Computed values

We ran DFT-LDA on AlN with dual cation substitution by Mg (25%) and V (12.5%) in the layered-hexagonal (h-BN-type) phase, layers held planar (stress-free, one quasi-random Al30Mg12V6N48 cell) (remark: the same calculation in HSE06 missed its lab check) and found that its calculated band gap (counting any defect levels) is 0.30 eV.
We ran r2SCAN+rVV10//rev-vdW-DF2 on the Os3(CO)9Se2 crystal (molecular crystal, space group P-1, 2 formula units per primitive cell) (remark: the same calculation in rev-vdW-DF2 missed its lab check on differences between like compounds) and found that its static sublimation energy (no vibrations) is 134.5 kJ/mol and its sublimation enthalpy at 298 K is 130.1 kJ/mol.
We ran harmonic transition-state theory on optB88-vdW//rev-vdW-DF2 on the reaction CoH(PF3)4* → Co(PF3)4* + H* on Co/Si-terminated CoSi(100) precovered with 20.5 Co per nm² (1.56 nm² cell) (remark: the same calculation in rev-vdW-DF2 missed its lab check on clean surfaces' barriers; may be too fast, as any rise to the separated fragments isn't counted) and found that its log10 of the reaction probability per collision from the gas (300 °C) is 0.0.
We ran HSE06 on r2SCAN geometries on an O atom (bonded to 1 In, 1 Ga and 2 Zn; 2.75 Å from the defect) at an O vacancy holding one H (charge -1; as H on metal; the missing O was bonded to 1 In, 1 Ga and 2 Zn; nearest metals Zn at 1.5 Å, Ga at 1.7 Å, Zn at 2.0 Å, In at 2.6 Å and Ga at 3.5 Å) in amorphous mixed oxide of indium, gallium and zinc in the atomic proportions 1:3:6 (remark: such values missed their lab check; a learned potential made the glass; metals trap two of the electrons, and in HSE06 such forms are almost never as stable as charge +1) and found that its quadrupole coupling C_Q of ¹⁷O is -2.34 MHz.
We ran HISS on interstitial H in amorphous Ga2O3 (180-atom sample no. 3, Fermi level at the conduction band minimum, against ½H2) (remark: a learned potential made the glass; the activation energy is too high, to judge by measurements) and found that its lowest formation energy plus long-range migration barrier (charge +1) is 1.17 eV.
When the Pd–vacancy pair moving on the Ta sublattice in body-centered cubic Ta (path: the lowest for long-range travel) is calculated with r2SCAN meta-GGA (remark: the same calculation in PBEsol missed its lab check), the migration volume (positive if pressure raises the barrier) is 1.8 Å³, the slope of the migration barrier with tensile biaxial strain in the (110) plane (minimum over orientations) is -33 meV/%, the slope of the migration barrier with tensile biaxial strain in the (110) plane (maximum over orientations) is -11 meV/% and the slope of the migration barrier with tensile strain under uniaxial stress along [100] is -6 meV/%.
When an O atom (neighbours Ga at 1.86 Å (which has 4 O), Ga at 2.09 Å (4 O), In at 2.17 Å (6 O), In at 2.33 Å (6 O); 2.36 Å from the defect) at an O vacancy (charge 0; the missing O was bonded to 1 In and 2 Ga; nearest metals In at 1.5 Å, Ga at 1.6 Å, Ga at 2.4 Å, Zn at 2.7 Å and In at 3.4 Å) in amorphous mixed oxide of indium, gallium and zinc in the atomic proportions 3:1:1 (1 eV broadening, energy scale calibrated to ZnO's measured peak) is calculated with r2SCAN with a full core hole (remark: such values missed their lab check; a learned potential made the glass), the onset of the O K-edge absorption (where the cross-section reaches 0.25 Mb) is 532.44 eV, the centroid of the O K-edge absorption (over 528 to 548 eV) is 538.17 eV, the peak energy of the O K-edge absorption (1st of 2 peaks) is 534.4 eV and the peak energy of the O K-edge absorption (2nd of 2 peaks) is 538.4 eV.
When an ordered monolayer of the sulfonic acid C6H6O3S (R-SO3H → RSO3* + ½ H2, R = phenyl) on unmodified iridium (111) (3.93 molecules per nm², 2 per cell) is calculated with optB88-vdW on rev-vdW-DF2 geometries (remark: not checked against measurements; a thicker slab probably binds a little more strongly), the reaction energy per molecule (from the uncoated surface and the gas, negative if favourable) is -1.35 eV.
We ran HSE06+D3(BJ) on S on O's site near the interface of amorphous HfO2 on monolayer MoS2 (1.4 Å into the amorphous HfO2 from interface 2, at a site bonded to 4 Hf) (remark: one site in one model; this method missed its lab check) and found that its isotropic S-33 hyperfine coupling of the atom with the most spin (charge state +1) is 23.4 MHz.
When SiH3SiHSiH3 at Si-terminated WSi2(112) (tetragonal polymorph) precovered by 4.8 CH3 per nm² (1.24 nm² cell) is calculated with r2SCAN+rVV10//rev-vdW-DF2 (remark: the same calculation in rev-vdW-DF2 missed its lab check on clean surfaces; the layer rearranges into a higher form than its reference, and a lower one may exist), the formation energy (against SiH4(g) and H2(g)) is 0.33 eV and the change in adsorption energy from the clean surface (positive if weaker) is 1.48 eV.
We ran rev-vdW-DF2 on CH3OH* → CH3O* + H* on Cp-precovered Ru(0001) (1.3 Cp/nm²) (1.59 nm² cell) (remark: not checked against measurements) and found that its reaction energy (each species adsorbed separately) is -0.68 eV.
We ran r2SCAN on r2SCAN+rVV10 geometries on a Ti atom (in Cl3Ti; bonded to 3 Cl, and to 2 N of the surface) of the adsorbed product of the step TiCl4 → TiCl3* + Cl* on clean AlN(10-10) surface (coverage 1.08 per nm²) (remark: the product may have lower forms; less sure, as electrons probably drifted into a level that the hole pulls down) and found that its Bader charge of Ti (with the core hole, counting its charge) is 1.70 e and its adsorbate's gain of Bader electrons with the core hole (which overstates the charge transfer) is 0.80.
When interstitial Ni in sapphire (Al2O3) (charge +3, spin 1/2, about Ci symmetry, nucleus: O with 1 Ni at 1.85 Å and 4 Al at 1.92 to 2.20 Å, 1.85 Å from the atom with the most spin, mean of 2 alike) is calculated with PBEsol on HSE06 geometries, the isotropic ¹⁷O hyperfine coupling a is -9.83 MHz, the axial ¹⁷O hyperfine coupling b (A∥ = a + 2b) is -2.94 MHz, the quadrupole coupling eQVzz/h of ¹⁷O is -4.83 MHz and the net spin on the atom (in its Voronoi cell) is 0.009 electrons.
When C on Si's site with added H near the interface of pseudomorphic Si0.75Ge0.25 on Si(001) (3.4 Å into the Si0.75Ge0.25 from interface 1) is calculated with HSE06 hybrid DFT (remark: one site in one model), the net spin moment (charge state -1) is 0.00 μB.
We ran HSE06 hybrid DFT on a near-interface Ge dangling bond with three Ge back-bonds at GeO2/Ge(001) (1.5 Å into the Ge from interface 2, total charge 0, reaction: Ge-H + H2O → Ge-OH + H2) (remark: one path at one site in one model; not checked against measurements) and found that its energy of the initial state relative to the neutral passivated site alone and H2O in the gas is 0.04 eV and its energy of the transition state relative to the neutral passivated site alone and H2O in the gas is 1.98 eV.
We ran rev-vdW-DF2 on a 6-layer WS2 film with stacking AbA BcB CaC BcB AbA BcB, lettered from the bottom (sites lettered from the bottom, anions in capitals) (remark: not checked against measurements) and found that its lattice constant (fixed at the lone layer's) is 3.170 Å, its electrostatic potential step (vacuum above minus below) is -61.0 mV and its out-of-plane 2D polarization (positive upward) is -0.540 pC/m.